{"formula": "gas-phase ligand-exchange reaction TaBr5 + SiH(CH3)3 → TaHBr4 + SiBr(CH3)3", "xc": "ωB97M-V//ωB97X-D3(BJ)", "ratio of the Eckart tunneling-corrected to the uncorrected rate constant for the highest TS at 100 °C": 1, "ratio of the Eckart tunneling-corrected to the uncorrected rate constant for the highest TS at 200 °C": 1, "ratio of the Eckart tunneling-corrected to the uncorrected rate constant for the highest TS at 300 °C": 1, "ratio of the Eckart tunneling-corrected to the uncorrected rate constant for the highest TS at 400 °C": 1}
{"formula": "the reaction H2* → 2 H* on Si-terminated CoSi2(111) precovered with 9.9 Cl per nm²", "case": "1.12 nm² cell", "xc": "harmonic transition-state theory on optB88-vdW//rev-vdW-DF2", "remark": "the same calculation in rev-vdW-DF2 missed its lab check on clean surfaces' barriers; the surface itself rearranges; the layer rearranges into a lower form than its reference; the layer has a lower arrangement that the search missed; the barrier may be too high, as the path starts above the reactants' lowest state; counts from the reactant's rearranged layer; the top may be too high, as its layer is in a higher form than the reactant's; may include a further rebuilding of the surface; DFT didn't follow the whole path", "log₁₀ of the forward rate constant k_f (s⁻¹) at 200 °C": -6.1, "log₁₀ of the forward rate constant k_f (s⁻¹) at 300 °C": -3.2, "log₁₀ of the forward rate constant k_f (s⁻¹) at 400 °C": -1.1}
{"formula": "non-crystalline GeS2", "case": "reaction S-S + HBr → S-Br + H-S of one molecule with one S-S bond, at one 2.05 Å bond picked for a low transition state, with the attacked S bonded to 1 S and 1 Ge, and the leaving S to 1 S and 1 Ge at an angle of 101° to the bond, before the molecule comes", "xc": "r²SCAN+rVV10", "remark": "a learned potential made the glass", "partial charge of the attacked sulfur from Bader analysis [e]": -0.31, "Bader charge q(S) of the leaving atom [e]": -0.31}
{"formula": "unsupported 8-cation-layer (101) slab cleaved from ferroelectric o-Hf0.5Zr0.5O2 (Pca21)", "case": "polar axis: c, ordering: alternate Hf/Zr planes, surface substitution: O → NH, count on each face: 1 per 37 Å² cell", "xc": "LDA on r²SCAN+rVV10 geometries", "remark": "not checked against measurements; includes the effect of the field from its faces' net charge; the bare film is only metastable; it may have no barrier to the lower form; only metastable", "ΔE per O → NH substitution vs. the bare slab (NH3 in, H2O out, negative if favorable) [eV]": 0.851}
{"formula": "a-HfO2/a-InGaZn4O7 stack", "case": "In atom (bonded to 5 O at 2.07 to 2.25 Å; 3.3 Å from the defect's centre; 0.6 Å into the amorphous InGaZn4O7 from the interface) at an O vacancy (charge 0; 2.0 Å into the amorphous InGaZn4O7 from the interface) in a stack", "xc": "PBEsol ΔSCF on HSE06 geometries", "remark": "atoms' shifts narrowly missed their lab check; one small model of the interface; includes a wider rearrangement of the stack; atoms move off their sites", "ΔE_B(In 3d) referenced to the average line position inside the a-InGaZn4O7 layer without the defect [eV]": 0.31, "initial-state In 3d CLS vs. the mean line of the defect-free a-InGaZn4O7 interior [eV]": 0.36, "In 3d binding energy shift arising from final-state effects, relative to the average line inside the amorphous InGaZn4O7 in the absence of the defect [eV]": -0.05}
{"formula": "Pd segregant at the Ta-terminated Mo(110)/WC-type TaN(0001) coincidence interface", "case": "ground-state solute site, one solute per 1.05 nm² of interface, lattice-matched at 15:14 surface cells with a 0.4° twist, TaN strained by 1.4% and -0.7%", "xc": "r2SCAN", "remark": "an idealized interface, with no sites tried inside the TaN", "smallest Pd-Ta spacing around the Pd solute [angstrom]": 2.71, "smallest Pd-Mo spacing around the Pd solute [angstrom]": 2.72, "q_Bader of the Pd solute [e]": -1.02, "magnetic moment of the Pd solute (Hirshfeld) [μB]": 0.00, "Pd solute Voronoi volume [Å^3]": 16.6}
{"formula": "an N vacancy near the interface of SiO2 on the polar faces of GaN", "case": "5.9 Å into the GaN from interface 2, the N face, (000-1), of GaN against SiO2, at a site bonded to 4 Ga, Fermi level at the VBM of GaN, against N2 molecules", "xc": "HISS", "remark": "one site in one model; not checked against measurements", "defect formation energy in charge state +2 [eV]": 0.31, "defect formation energy in charge state +1 [eV]": 1.14, "defect formation energy in charge state 0 [eV]": 4.60, "defect formation energy in charge state -1 [eV]": 8.11}
{"formula": "homonuclear pair of neutral lutetium atoms in isolation", "case": "lowest state found, impact parameter b = 0, vs. E_cm", "xc": "scalar-relativistic PBE0", "remark": "not checked against measurements", "r_min(E = 1 eV) [angstrom]": 2.222, "r_min(E = 3 eV) [angstrom]": 2.027, "r_min(E = 10 eV) [angstrom]": 1.740, "r_min(E = 30 eV) [angstrom]": 1.470, "r_min(E = 100 eV) [angstrom]": 1.195, "r_min(E = 300 eV) [angstrom]": 0.967}
{"formula": "α-quartz SiO2", "sg": "P3221", "case": "Hf on Si's site next to Zr on Si's site, in its lowest form at each charge", "xc": "r2SCAN", "remark": "the pair may not be bound; one charge would lose its carrier to a band; not checked against measurements", "(+1/0) charge transition level above the VBM [eV]": -0.04}
{"formula": "amorphous phase of InGaZnO4 (3 K/ps quench)", "case": "O atom (bonded to 1 In, 1 Ga and 1 Zn at 1.84 to 2.20 Å) (the lower in coupling of 2 such), quenched, defect-free, sample ID 6", "xc": "r²SCAN with semicore states", "remark": "such values missed their lab check; a learned potential made the glass; the sign means little, as η is near 1", "¹⁷O QCC (C_Q) [MHz]": -2.98}
{"formula": "β-Si3N4", "sg": "P63/m", "case": "P on Si's site, charge -3, P relaxed off the site, like an interstitial beside a vacancy, no free-carrier scattering, 1e20 defects/cm³, averaged over directions", "xc": "HSE06 (partly with r²SCAN force constants) + T-matrix and Boltzmann transport", "remark": "the same calculation in r2SCAN missed its lab check on dopants that give free carriers; the defect's scattering is probably a little low; may not be converged in the phonon mesh; this method makes the pure crystal's conductivity far too high", "Δ(1/κ) at room temperature [m K/kW]": 7.2}
{"formula": "clean (-111) face of ZrO2 in the monoclinic phase", "case": "F atom (in F3S; bonded to S, and to Zr of the surface; F-S 1.86 Å, F-surface Zr 2.29 Å) of reacted SF4 (split into F3S (on O and Zr) and F (on Zr)), surface coverage 0.75 nm⁻²", "xc": "PBEsol ΔSCF on r²SCAN+rVV10 geometries", "remark": "not checked against measurements; other products may be lower", "ΔBE F 1s vs. gaseous SF4 reference averaged over 4 F atoms bonded to S [eV]": -3.41}
{"formula": "substitutional H at the Si site 0.7 Å below the Si/Ti-terminated TiSi(210) surface", "case": "axes b < c < a, H sits at the side of the vacancy, whose formation is included", "xc": "r²SCAN+rVV10 on rescaled rev-vdW-DF2 geometries", "remark": "the same calculation in rev-vdW-DF2 missed its lab check on pure metals", "substitution energy of H for Si, H from gaseous ½ H2, Si returned to solid Si [eV]": 2.21, "solute segregation energy (zero at the corresponding site 5.0 Å deep, negative where this site is more stable) [eV]": 0.27}
{"formula": "the product complex of the gas-phase ligand exchange RhH2Cl + AlH3 → RhH3 + AlH2Cl", "case": "singlet", "xc": "PW6B95-D3(BJ)//ωB97X-D3(BJ)", "remark": "not checked against measurements", "ΔH_298 with respect to the isolated reactants [kJ/mol]": -285.9}
{"formula": "overall reaction W(CO)6(g) + 6 HCOOH(g) → W(s) + 6 CO2(g) + 6 CO(g) + 6 H2(g)", "xc": "CCSD(T) with measured sublimation enthalpies", "enthalpy of reaction at 298 K [eV]": 1.93}
{"formula": "amorphous In-Ga-Zn-O (In:Ga:Zn = 3:1:2)", "case": "mean spectrum of 8 random O atoms, quenched structure 6, no defects, broadening of 1 eV, energy axis shifted so the ZnO peak matches experiment", "xc": "r²SCAN with half a core hole", "remark": "not checked against measurements; a learned potential made the glass", "cross-section at the top of the only O K-edge NEXAFS peak [Mb]": 1.02}
{"formula": "aluminium nitride", "case": "Cr substitutional on Al, charge -2, spin 5/2, about C3v symmetry, nucleus: Al with 4 N at 1.81 to 1.92 Å, 3.09 Å from the atom with the most spin, mean of 6 alike", "xc": "DD-PBE0 on HSE06 geometries", "remark": "the isotropic part lacks core polarization", "a_iso(²⁷Al) [MHz]": 1.91, "²⁷Al dipolar hyperfine coupling b (A_∥ = a_iso + 2b) [MHz]": 0.57}
{"formula": "c-boron nitride", "case": "Pd in an interstitial position", "xc": "r²SCAN with HSE06 band edges", "remark": "a lower state may be missing", "most positive stable charge [e]": 3, "lower end of the stable charge-state range [e]": -2}
{"formula": "low-k organosilicate glass (SiCOH) with a 1:1 CH3:Si ratio (Si22C22O33H66 supercell)", "case": "reaction Si-O + H2S → Si-SH + H-O of one molecule with one Si-O bond, transition state of the attack on Si with 3 O and 1 C neighbours, at one 1.63 Å bond chosen for a low-lying TS, the departing O joined to 2 Si at 132° to the bond", "xc": "r²SCAN+rVV10", "remark": "the glass is a bond-switching model", "r(Si_attacked–O_leaving) [angstrom]": 1.94, "distance between the attacked Si and the S of the molecule [angstrom]": 2.37, "distance of the transferred hydrogen atom from the molecule's sulfur atom [angstrom]": 2.20, "distance between the leaving-group oxygen and the transferring hydrogen [angstrom]": 0.98}
{"formula": "nickel monoaluminide", "sg": "Pm-3m", "case": "Ir solute, chemical potentials bounded by the elemental phases or spontaneous vacancy formation, competing compounds not considered", "xc": "PBEsol on r²SCAN geometries", "remark": "the same calculation in r2SCAN missed its lab check; this route is in doubt", "equilibrium activation energy for diffusion by the Al vacancy mechanism, relative to its most stable site (Ni-rich limit) [eV]": 3.22, "equilibrium activation energy Q for diffusion via Al vacancies in the Al-rich limit, measured from its lowest-energy site [eV]": 6.57}
{"formula": "4H-SiC", "sg": "P63mc", "case": "interstitial Au, 4H polytype, charge 0, spin 1/2, about C1 symmetry, nucleus: Si with 2 C at 1.79 to 1.83 Å, 1 Au at 2.15 Å and 2 Si at 2.45 to 2.49 Å, with the most spin", "xc": "PBEsol on HSE06 geometries", "remark": "this charge is never the stable one; the isotropic part lacks core polarization", "Fermi-contact hyperfine coupling a for silicon-29 [MHz]": -363, "A_dip(²⁹Si) (A∥ = A_iso + 2A_dip) [MHz]": -42.4}
{"formula": "cyclo[C(CH3)(NCH3)N(CH3)Si]* → SiC(CH3)(NCH3)2* on Ni(111)", "xc": "rev-vdW-DF2", "remark": "not checked against measurements; a bond is so stretched that an adsorbate may be little more than its pieces", "surface reaction energy ΔE, each adsorbate in its own cell [eV]": 1.17}
{"formula": "NaCl", "sg": "Fm-3m", "case": "in tension along [100], other stresses relaxed", "xc": "PBEsol", "remark": "not checked against measurements; in r2SCAN an instability sets in before the peak", "engineering tensile strain at peak stress [%]": 15}
{"formula": "amorphous In-Ga-Zn-O (In:Ga:Zn = 2:3:1)", "case": "Ga atom (bonded to 5 O; to 4 O without the defect; 2.44 Å from the defect) at interstitial H (charge -1; as a hydroxyl; nearest metals Ga at 2.4 Å, Zn at 2.6 Å, In at 2.8 Å, Ga at 3.0 Å and Ga at 3.1 Å)", "xc": "LAK on r²SCAN geometries", "remark": "such values missed their lab check; a learned potential made the glass; metals trap two of the electrons, and in HSE06 such forms are almost never as stable as charge +1; includes a lasting rearrangement of the glass; the sign means little, as η is near 1", "⁷¹Ga quadrupole coupling constant (C_Q) [MHz]": 26.1}